| compound | system | theory | remark | result | lab value |
|---|---|---|---|---|---|
| Ni₃Ge/c-BN (110) interface | - | r2SCAN with HSE06 band edges | this method failed its lab check | n-type SBH 3.08 eV; p-type SBH 2.70 eV | - |
| NaTaO₃ (001) (orthorhombic perovskite structure)/Pb (111) interface | - | r2SCAN+rVV10 with HSE06 band edges | - | n-type SBH 0.20 eV | - |
| Pmmn Ag3Sn(100) on P63/mmc MoTe2(0001) | - | r2SCAN+rVV10 with HSE06 band edges | this method failed a lab check: a barrier's change between two metals on one substrate | n-type SBH 0.25 eV; p-type SBH 0.96 eV | - |
| ScIr₂/α-Ga₂O₃ (112̄0) interface | - | r2SCAN with HSE06 band edges | this method failed its lab check | n-type SBH 0.70 eV; p-type SBH 3.93 eV | - |
| IrGe/AlGaN₂ (0001) interface | - | r2SCAN with HSE06 band edges | this method failed its lab check | n-type SBH 1.98 eV; p-type SBH 2.21 eV | - |
| tetragonal BaO₂ (001) covered by cubic YSe (100) | - | r2SCAN+rVV10 with HSE06 band edges | this method failed a lab check: a barrier's change between two metals on one substrate | n-type SBH 2.29 eV; p-type SBH 1.57 eV | - |
| cubic BaO (100) covered by tetragonal TiH₂ (101) | - | r2SCAN+rVV10 with HSE06 band edges | this method failed a lab check: a barrier's change between two metals on one substrate | n-type SBH 0.14 eV; p-type SBH 3.08 eV | - |
| MgAu on InGaAs2(001) | - | r2SCAN with HSE06 band edges | this method failed its lab check | n-type SBH -0.23 eV; p-type SBH 0.75 eV | - |
| Se substituting for Ge at the NiGe(212)/Ge(001) interface | 1.55×10¹⁴/cm² | HSE06 | an idealized interface; the same calculation in r2SCAN failed its lab check | electron barrier height 0.35 eV; φB,p 0.39 eV | - |
| hexagonal BN (0001) covered by cubic TiN (100) | - | r2SCAN+rVV10 with HSE06 band edges | this method failed a lab check: a barrier's change between two metals on one substrate | n-type SBH 1.40 eV; p-type SBH 4.12 eV | - |
| ZrO₂ (001) (tetragonal zirconia structure)/TiN (001) interface | - | r2SCAN+rVV10 with HSE06 band edges | - | n-type SBH 1.13 eV | TiN on ZrO2: Schottky barrier for electrons 2 eV (film, in ZrO2/SrO/ZrO2 capacitor stack, approximate, internal photoemission) |
| C (111) (diamond structure)/Au (111) interface | - | r2SCAN+rVV10 with HSE06 band edges | - | n-type SBH 3.70 eV | - |
| cubic ScN (100) covered by hexagonal Er (0001) | - | r2SCAN+rVV10 with HSE06 band edges | this method failed a lab check: a barrier's change between two metals on one substrate; 4f levels left out | n-type SBH -0.18 eV; p-type SBH 1.10 eV | - |
| Nb3Ir on O-terminated diamond(111) | - | r2SCAN with HSE06 band edges | this method failed its lab check | n-type SBH 3.44 eV; p-type SBH 1.85 eV | - |
| TiN(001) on LaOCl(001) (matlockite structure) | - | r2SCAN+rVV10 with HSE06 band edges | - | n-type SBH 0.56 eV | - |
| cubic NaH (100) covered by rhombohedral PdCoO₂ (0001) | - | r2SCAN+rVV10 with HSE06 band edges | this method failed a lab check: a barrier's change between two metals on one substrate | n-type SBH 0.50 eV; p-type SBH 4.40 eV | - |